DFT results

O-Hf3 dangling bond near the amorphous-HfO2/monolayer-WS2 heterointerface, 1.5 angstroms inside the HfO2 (amorphous) from interface 2 by TASK (remark: one site in one model; one charge is only metastable; the same calculation in HSE06 missed its lab check) => trap energy above the valence band of 1L WS2, 0/-1 transition -0.22 eV